| Formula | Space group | Method | Remark | Mixing energy relative to ZrSe2 and HfSe2 in the R-3m structure [meV/atom] |
|---|---|---|---|---|
| ordered Hf0.25Zr0.75Se2 | R-3m, #166 | PBE0-1/3 | doubtful: it includes the strain energy of another functional's geometry | 0.454 |